Calculations on monoclinic AgCu6InNi4Sn4 [C2/m] with GGA-PBEsol (remark: doubtful: the cell and its end members may not have kept one structure) yield an excess enthalpy over a mechanical mixture of R-3m AgCu3Ni2Sn2 and R-3m InCu3Ni2Sn2 of 16.95 meV/atom.